Task: estimate the HSE06 result for a near-interface Si dangling-bond defect backed by one N and two C at nitrided SiO2 on 4H-SiC(11-20) (0.6 Å into the 4H-SiC from interface 1, total charge 0, reaction: Si• + H2O → Si-OH + H) (remark: one path at one site in one model; the bonds that change differ from those named; not checked against measurements).
Answer: energy of the transition state relative to the neutral dangling bond alone and H2O in the gas 0.93 eV and energy of the final state relative to the neutral dangling bond alone and H2O in the gas 0.03 eV

Task: estimate the binary-encounter-Bethe (BEB) theory on G0W0 levels//ωB97X-D3(BJ) result for gaseous Ru(EtCp)(dmpd) (name: (2,4-dimethylpentadienyl)(ethylcyclopentadienyl)ruthenium (DER)) (remark: not checked against measurements).
Answer: electron-impact ionization rate coefficient (Maxwellian electrons, kT = 2 eV) 2.6e-15 m³/s, electron-impact ionization rate coefficient (Maxwellian electrons, kT = 3 eV) 1.5e-14 m³/s, electron-impact ionization rate coefficient (Maxwellian electrons, kT = 5 eV) 7.8e-14 m³/s and electron-impact ionization rate coefficient (Maxwellian electrons, kT = 10 eV) 3.5e-13 m³/s

Q: What does optB88-vdW//rev-vdW-DF2 give for the surface reaction CH₃OH(ads) → CH₃O(ads) + H(ads) on Cp-covered Rh(111) (1.9 Cp nm⁻²) (slab area 1.57 × 10⁻¹⁴ cm² per cell) (remark: the same calculation in rev-vdW-DF2 missed its lab check on clean surfaces' barriers; any barrier to entering the layer is left out)?
A: The energy of the transition state relative to the gas-phase reactant is 0.08 eV.

Q: What does HSE06 on r²SCAN geometries give for an In atom (bonded to 6 O; 3.16 Å from the defect) at interstitial H (charge -1; as a hydroxyl; nearest metals In at 2.5 Å, In at 2.7 Å, In at 2.8 Å, In at 3.2 Å and In at 3.3 Å) in a-In–Ga–Zn–O with cation ratio In:Ga:Zn = 4:1:1 (remark: such values missed their lab check, which had only other elements; a learned potential made the glass; metals trap two of the electrons, and in HSE06 such forms are almost never as stable as charge +1; includes a lasting rearrangement of the glass)?
A: The quadrupole coupling C_Q of ¹¹⁵In is -117 MHz.

Q: What does RPBE//r²SCAN+rVV10 give for the etch step Cl2(g) → Cl (held as an anion, near the surface but with no covalent bond to it) + Cl (on the site's neighbour Si), with the surface's Si-Si parted, and Si-H formed (the first reaction of Cl2 near the Si-Si chain bond of (*Si)(*SiH)2SiH) on Si(110) surface with each topmost Si atom bonded to one H atom (simulation box with 1.25 nm² in-plane area) (remark: not checked against measurements)?
A: The adsorption energy before reaction (negative if bound) is 0.04 eV.

Task: estimate the HSE06 result for Hf on La's site next to Y on La's site in hexagonal La2O3 [P-3m1] (charge 0, spin 1/2, about C1 symmetry, nucleus: La with 7 O at 2.34 to 2.75 Å, 3.85 Å from the atom with the most spin).
Answer: net spin on the atom (in its Voronoi cell) 0.005 electrons, net d spin on the atom (in its PAW sphere) 0.003 electrons and net f spin on the atom (in its PAW sphere) 0.001 electrons

Task: estimate the r²SCAN on HSE06 geometries result for a nitrogen-for-oxygen substitution adjacent to a nitrogen-for-oxygen substitution (N_O–N_O) in argutite (GeO₂) (charge +1, spin 1/2, about C1 symmetry, nucleus: Ge with 4 O at 1.78 to 1.91 Å and 2 N at 1.92 Å, 1.92 Å from the atom with the most spin) (remark: this charge is never the stable one; the isotropic part lacks core polarization).
Answer: isotropic ⁷³Ge hyperfine coupling a 15.6 MHz and axial ⁷³Ge hyperfine coupling b (A∥ = a + 2b) -0.63 MHz

Task: estimate the DD-PBE0 on HSE06 geometries result for an oxygen-for-arsenic substitution adjacent to a silicon-for-arsenic substitution (O_As–Si_As) in GaAs (charge -1, spin 1/2, about C1 symmetry, nucleus: Si with 4 Ga at 2.37 to 2.42 Å, part of the defect, 4.53 Å from the atom with the most spin) (remark: this charge is never the stable one).
Answer: net spin on the atom (in its Voronoi cell) 0.010 electrons

Task: estimate the r²SCAN-D4//ωB97X-D3(BJ) result for the gas-phase abstraction Mo(PhEt)2 + OH → Mo(cyclo[C(CH2CH2)CHCHCHCHCH])(PhEt) + H2O (PhEt: ethylbenzene) (remark: the same calculation in ωB97M-V missed its lab check on transition metals' reaction enthalpies).
Answer: reaction enthalpy at 298 K -75.4 kJ/mol

Task: estimate the r²SCAN result for a calcium-for-gallium substitution adjacent to a gallium-site vacancy (Ca_Ga–V_Ga) in β-Ga₂O₃ [C2/m, No. 12] (Ga sites: CN = 4 to O, d_avg = 1.84 Å, and CN = 6 to O, d_avg = 2.00 Å, M = 0 μB (q = -2), 1 μB (q = -3), metastable at q = -2) (remark: one charge is never the lowest (negative U); may be a broken-symmetry spin state; the pair isn't bound at some charges; an unsure charge correction; from an extrapolated curve; such values missed their lab check).
Answer: relaxation energy (charge -2, from the geometry of charge -3) 0.55 eV and Huang Rhys factor (charge -2, from the geometry of charge -3) 13

Task: estimate the RPBE//rev-vdW-DF2 result for CH₃CH₂CH₂CH₂(ads) → CH₃CH₂CH₂CH(ads) + H(ads) on Al-terminated Ni₂Al₃(101̄1).
Answer: activation barrier from the adsorbed reactant 1.35 eV

Q: What does r²SCAN give for Ge-site Te impurity at the 30-degree Shockley partial dislocation in Ge [Fd3̄m, No. 227] (Burgers vector 1/6⟨112⟩, line along ⟨110⟩, glide plane (111), core structure: glide set, with its core atoms paired along the line, one defect per 16.1 Å of line)?
A: The distance from Te to its nearest atom (at the core, charge 0) is 2.62 Å, the Löwdin charge of Te (at the core, charge 0) is 0.27 e, the distance of its best site from the core's centre (charge 0) is 1.0 Å and the excess Voronoi volume of its best site in the clean core (charge 0) is 1.7 %.